At the r2SCAN level, Ca₃ZnO₄ [No. 65] (uniaxial [001] strain of -2.4%) shows an energy relative to the unstrained cell of 3.616 meV/atom and a uniaxial stress, positive in tension of -3.931 GPa.